Computed values

Crystal, Symmetry, Functional, Density of states within about 0.2 eV of the Fermi level [states/eV per atom]
Zr4TiZn, Cmmm, mBEEF, 1.218